Compound; Symmetry; Case; Theory; Result; measured
calcium cadmium oxide CaCdO2; No. 123; -; WC; "density of states within about 0.2 eV of the Fermi energy 0.091 states/eV per atom; elastic stiffness c11 267.8 GPa; elastic stiffness c12 163.5 GPa; elastic stiffness c13 2.56 GPa; elastic stiffness c33 159.5 GPa; elastic stiffness c44 -1.58 GPa"; -
Ge7C; No. 215; -; LAK; density of states within about 0.2 eV of the Fermi energy 0.053 states/eV per atom; -
Ir-Co compound IrCo3; No. 65; -; RPBE; magnetic moment 1.38 μB per atom; -
NaLiAl2Se4; C2221; -; optB88-vdW; harmonic average of the effective mass of holes over crystal directions 0.881 m₀; -
SbVSe4; P63/mmc; -3.6% biaxial strain in the (0001) plane; PBE+D3(BJ); "density of states within about 0.4 eV of the Fermi energy 0.594 states/eV per atom; electron spin polarization in an energy window around E_F 16.14 %; largest local magnetic moment (spin contribution) 0.827 Bohr magnetons; strain energy per atom 15.48 meV per atom; direction-averaged in-plane stress σ_ip (positive for tension) -3.101 GPa"; -
yttrium tantalum oxide YTaO4; No. 4; -1% biaxial strain in the (010) plane; DFT (PBE); "strain energy per atom 2.114 meV per atom; direction-averaged in-plane stress σ_ip (positive for tension) -2.563 GPa"; -
InGa4Bi5; R3m; -; DFT (PBE); density of states within about 0.2 eV of the Fermi energy 0.132 states/eV per atom; -
Au-Cu compound AuCu2; No. 164; -1% uniaxial strain along [0001]; DFT-LDA; mean transverse normal strain 0.320 %; -
HfSiC2; No. 156; -; PET-MAD-S 1.6 (machine-learned potential); "elastic stiffness c44 40.67 GPa; Poisson's ratio (Voigt–Reuss–Hill average) 0.307; longitudinal sound speed in the polycrystalline material 6.059 km s⁻¹; shear sound speed (polycrystalline) 3.196 km s⁻¹; Debye temperature from elastic wave velocities 451.3 K"; -
ordered CdS0.5Se0.5; No. 156; -; PBE+D4; calculated direct band gap 0.596 eV; -
VZrS2Se2; -; nanosheet; DFT-LDA; "density of states within about 0.2 eV of the Fermi energy 0.633 states/eV per atom; electron spin polarization in an energy window around E_F 66.08 %; largest local magnetic moment (spin contribution) 0.902 Bohr magnetons"; -
ordered Ga0.25Al0.75As; No. 38; -; GW (G₀W₀@PBE); calculated band-gap energy 1.92 eV; Ga0.25Al0.75As (alloy, F-43m): band gap 2.0 eV (300 K, indirect, Schottky barrier photoresponse)
Ag2In2NF; P4mm; at 10 GPa; DFT (PBE); density of states within about 0.2 eV of the Fermi energy 0.127 states/eV per atom; -
AgCu4As3S4; No. 6; +0.75% biaxial strain in the (001) plane; PET-MAD-S 1.6 (machine-learned potential); volume per atom 19.6 A^3/atom; -
ordered Sn0.5Ge0.5Sb2Se4; No. 8; +1.5% uniaxial strain along [100]; DFT (PBE); "unit cell dimension a 13.21 Å; lattice constant b 5.780 Å; length of lattice vector c 11.80 Å; D_calc 5.286 g/cm3; ⟨d_NN⟩ 2.670 Å; shortest center-to-vertex distance in the Sb coordination polyhedron 2.626 Å"; -
Rb4TiPtBr12; P-3m1; +1.6% biaxial strain in the (0001) plane; DFT (PBEsol); volume per atom 33.0 A^3/atom; -